First-principles data

cubic GaAs, W_Ga, charge +1, spin 1, about Td symmetry, nucleus: As with 1 W at 2.46 Å and 3 Ga at 2.49 Å, 2.46 Å from the atom with the most spin, mean of 4 alike
functional: HSE06 hybrid DFT
CQ(⁷⁵As): -47.1 MHz
quadrupole asymmetry parameter: 0.00
Voronoi spin population of the atom: -0.008 electrons
l = 0 projected spin population in the atom's PAW sphere: -0.004 electrons
integrated p spin density inside the atomic PAW sphere: -0.037 electrons
Nd↑ − Nd↓ in the atom's PAW sphere: 0.010 electrons